| Crystal | Space group | Method | Remark | Energy of formation [eV per atom] |
|---|---|---|---|---|
| CaIn2SnBi2 | Pmc21 | HSE | doubtful: it includes the strain energy of another functional's geometry | -0.21 |